First-principles data

We ran r²SCAN on a neutral La vacancy in La2Rh3Si5 [Ibam] (La-rich) and found that its formation energy is 4.85 eV. When Vac(K) (q = 0) in Au1 K1 Tl1 [Pnma] (K-rich) is calculated with r²SCAN, the formation energy is 1.37 eV. When a neutral Ag vacancy in Ag2CdZn3Ga2S8 [P1] (Ag-rich) is calculated with r²SCAN, the formation energy is 1.36 eV. We ran r²SCAN on Vac(O) (q = 0) in Cd1 Li2 O4 Si1 [Pnma] (O-rich) and found that its formation energy is 5.23 eV. When Vac(O) (q = 0) in Nb1 O6 Ti2 [P4_2/mnm] (O-rich) is calculated with r²SCAN, the formation energy is 5.92 eV. When Vac(N) (q = 0) in Ho1 N2 Ta1 [P6_3/mmc] (N-rich) is calculated with r²SCAN, the formation energy is 4.60 eV. When Vac(Cu) (q = 0) in Cu1 In3 Sb2 Te2 [P-4m2] (Cu-rich) is calculated with r2SCAN+rVV10, the formation energy is 0.33 eV. When Vac(Co) (q = 0) in Co1 Mn1 [Pm-3m] (Co-rich) is calculated with r²SCAN, the formation energy is 2.61 eV. We ran r2SCAN+rVV10 on Vac(Te) (q = 0) in Al1 Bi1 Te1 [Pnma] (Te-rich) and found that its formation energy is 3.13 eV. We ran r²SCAN on Vac(S) (q = 0) in Cd2 Ge1 S4 [I-42m] (S-rich) and found that its formation energy is 2.08 eV. We ran r2SCAN+rVV10 on Vac(Se) (q = 0) in Ge1 Pt1 Se1 [Pca2_1] (Se-rich) and found that its formation energy is 3.52 eV. When Vac(O) (q = 0) in Ir6 La4 O19 [I23] (O-rich) is calculated with r²SCAN, the formation energy is 2.79 eV.